Crystal, Theory, TS Ti···O distance (bond cleavage) [angstrom], Modulus of the imaginary harmonic frequency of the transition structure on a rigid slab [cm-1], net Bader charge on the adsorbate in the activated complex [e], ZPVE correction to the forward barrier height [eV]
reaction Ti(CH3CH(CH3)O)(CH3C(CH3)O)* → Ti(CH3CH(CH3)O)* + CH3C(CH3)O* on N/Ti-terminated TiN(100), rev-vdW-DF2, 3.57, 52, 0.22, -0.03